Computed values

Calculations on a (11-20)-oriented SrNiCuSi surface (P-6m2, no. 187) (slab thickness = 10.1 Å) with PET-OMat-S (machine-learned potential) yield a surface energy σ of 1.04 J m-2.

Calculations on a (11-20)-oriented NbAu2Ag surface (R3m, no. 160) (slab thickness = 5.8 Å) with MACE-MPA-0 (machine-learned potential) yield a surface energy σ of 1.12 J m-2.

Calculations on a (0001)-oriented BaPb3 surface (R-3m, no. 166) (slab thickness = 22.9 Å) with MACE-MPA-0 (machine-learned potential) yield a surface energy σ of 0.30 J m-2.

With DFT-r2SCAN, we obtain for the (010) surface of HfZr2Rh2NiAl3 (Amm2) (6.1 Å film) a surface energy σ of 2.14 J m-2.

With r2SCAN+SOC, we obtain for a (010)-oriented Ba2CaF6 surface (Immm, no. 71) (slab thickness = 11.9 Å) (remark: doubtful: it includes the strain energy of another functional's geometry) a surface energy σ of 1.32 J m-2.

With DFT-r2SCAN, we obtain for a (11-20)-oriented GaAl3AsSb3 surface (P3m1, no. 156) (slab thickness = 10.7 Å) a surface energy σ of 0.52 J m-2.

With PET-MAD-S 1.6 (machine-learned potential), we obtain for a (101)-oriented Y5CuGa4 surface (P4/mmm, no. 123) (slab thickness = 6.8 Å) a surface energy σ of 1.23 J m-2.

Calculations on a (101)-oriented Y5Sc4Rh4 surface (I4/m, no. 87) (slab thickness = 7.8 Å) with DFT-r2SCAN yield a surface energy σ of 1.06 J m-2.